crystal  space group  theory  magnetic moment [μ_B/atom]
PdCo2Fe  C2/m, monoclinic  DFT (PBEsol)  1.6